alpha-quartz SiO<sub>2</sub> (#154), substitutional copper on the silicon site (Cu<sub>Si</sub>), total magnetic moment 2 μB for q = -1 and 1 μB for q = -2
functional: DD-r2SCAN
remark: such values missed their lab check
emission width at 0 K (electron capture at charge -1): 0.63 eV
emission width at 0 K (hole capture at charge -2): 0.62 eV

Si-I, pair made of substitutional antimony and nitrogen at an interstitial site (Sb<sub>Si</sub>–N<sub>i</sub>), total magnetic moment 0 μB for q = +2 and 1 μB for q = +1
functional: r²SCAN
remark: one charge would lose its carrier to a band; such values missed their lab check
emission width at 0 K (electron capture at charge +2): 0.06 eV

baddeleyite-type HfO<sub>2</sub>, substitutional cobalt on the hafnium site (Co<sub>Hf</sub>), total spin moment of 2 μB in the +1 charge state and 3 μB in the 0 charge state, with a metastable structure in the 0 charge state
functional: DD-r2SCAN
remark: the same atoms are lower as another defect; the spin is unsure; a lower electronic state was found; such values missed their lab check
emission width at 0 K (electron capture at charge +1): 0.60 eV

InGaZnO<sub>4</sub> (#10), oxygen divacancy (Va<sub>O</sub>–Va<sub>O</sub>), cation-ordered structure, O site coordinated by 2 Ga + 2 Zn (mean distance 1.99 Å) and O site coordinated by 2 Ga + 2 Zn (mean distance 1.99 Å), total magnetic moment 1 μB for q = +1 and 0 μB for q = 0, metastable configuration at q = +1
functional: HISS
remark: one charge is never the lowest (negative U); such values missed their lab check
emission width at 0 K (hole capture at charge 0): 0.41 eV

4H-SiC, pair made of substitutional chlorine on the carbon site and a vacant carbon site (Cl<sub>C</sub>–Va<sub>C</sub>), at two h-type C lattice sites, spin moment 1 μB in the +2 charge state and 0 μB in the +1 charge state, the +2 state being metastable rather than the lowest-energy form
functional: r²SCAN
remark: such values missed their lab check
emission width at 0 K (electron capture at charge +2): 0.38 eV
emission width at 0 K (hole capture at charge +1): 0.35 eV

c-In<sub>2</sub>O<sub>3</sub>, substitutional vanadium on the indium site, 6-coordinate In site, mean In–O bond length 2.19 Å, spin-only moments 0 μB (charge +2) and 1 μB (charge +1)
functional: DD-r2SCAN
remark: the host also self-traps holes; such values missed their lab check
emission width at 0 K (hole capture at charge +1): 0.45 eV

HfZrO<sub>4</sub> (#7), vacant oxygen site (Va<sub>O</sub>), O site, CN = 2 Hf + 2 Zr, ⟨d⟩ = 2.19 Å, M = 0 μB (q = 0) and 1 μB (q = -1), metastable geometry for q = 0
functional: HISS
remark: the host also self-traps holes; such values missed their lab check
emission width at 0 K (hole capture at charge -1): 0.51 eV

β-Si<sub>3</sub>N<sub>4</sub>, substitutional rhodium on the silicon site (Rh<sub>Si</sub>), total magnetic moment 0 μB for q = -3 and 1 μB for q = -4
functional: HISS
remark: one charge is never the lowest (negative U); the spin is unsure; an unsure charge correction; such values missed their lab check
emission width at 0 K (hole capture at charge -4): 0.55 eV

diamond-cubic Ge (Fd-3m), Ti on Ge's site, net spin 0 μB at charge 0 and 1 μB at charge -1
functional: HSE06
remark: such values missed their lab check
emission width at 0 K (electron capture at charge 0): 0.05 eV
emission width at 0 K (hole capture at charge -1): 0.05 eV

corundum (Al<sub>2</sub>O<sub>3</sub>), hydrogen at an interstitial site (H<sub>i</sub>), total magnetic moment 1 μB for q = 0 and 0 μB for q = -1
functional: HSE06
remark: one charge is never the lowest (negative U); such values missed their lab check
emission width at 0 K (hole capture at charge -1): 0.88 eV

wurtzite GaN (P63mc), Sc on Ga's site next to interstitial H, net spin 1 μB at charge 0 and 0 μB at charge -1
functional: DD-r2SCAN
remark: one charge is never the lowest (negative U); the pair isn't bound at some charges; such values missed their lab check
emission width at 0 K (electron capture at charge 0): 0.58 eV
emission width at 0 K (hole capture at charge -1): 0.42 eV

β-Ga2O3 (C2/m), vacancy of O next to interstitial H, on the O site with 3 Ga neighbours at a mean 1.91 Å, net spin 1 μB at charge +2 and 0 μB at charge +1, in a metastable form at charge +1
functional: DD-r2SCAN
remark: one charge is never the lowest (negative U); the pair isn't bound at some charges; such values missed their lab check
emission width at 0 K (electron capture at charge +2): 0.50 eV

monoclinic ZrO2 (P21/c), interstitial F, net spin 1 μB at charge 0 and 0 μB at charge -1, in a metastable form at charge 0
functional: DD-r2SCAN
remark: such values missed their lab check
emission width at 0 K (electron capture at charge 0): 0.66 eV

Si<sub>2</sub>N<sub>2</sub>O (#36), vacant silicon site (Va<sub>Si</sub>), total spin moment of 0 μB in the 0 charge state and 1 μB in the -1 charge state, with a metastable structure in the -1 charge state
functional: DD-r2SCAN
remark: one charge is never the lowest (negative U); such values missed their lab check
emission width at 0 K (electron capture at charge 0): 0.77 eV
emission width at 0 K (hole capture at charge -1): 0.75 eV

zincblende GaP, substitutional ruthenium on the gallium site (Ru<sub>Ga</sub>), total magnetic moment 0 μB for q = +1 and 1 μB for q = 0
functional: HISS
remark: such values missed their lab check
emission width at 0 K (electron capture at charge +1): 0.18 eV
emission width at 0 K (hole capture at charge 0): 0.17 eV

zincblende SiGe (#216), substitutional iron on the silicon site (Fe<sub>Si</sub>), ordered alloy, total magnetic moment 4 μB for q = 0 and 5 μB for q = -1
functional: DD-r2SCAN
remark: the spin is unsure; such values missed their lab check
emission width at 0 K (electron capture at charge 0): 0.07 eV
emission width at 0 K (hole capture at charge -1): 0.05 eV

wurtzite AlN, substitutional ruthenium on the aluminum site (Ru<sub>Al</sub>), total magnetic moment 1 μB for q = +2 and 0 μB for q = +1
functional: HSE06
remark: such values missed their lab check
emission width at 0 K (electron capture at charge +2): 0.53 eV